| formula | system | theory | shortest N_ads–Hf_surf bond distance [Å] | largest-magnitude change in N-N bond length on adsorption (signed) [Å] |
|---|---|---|---|---|
| N₂ bound to hydroxylated monoclinic HfO₂(1̄11), areal OH densities: terminal 2.3/nm², bridging 2.3/nm² | non-dissociative adsorption, θ = 0.76 nm⁻² | r²SCAN+rVV10 | 2.56 | -0.001 |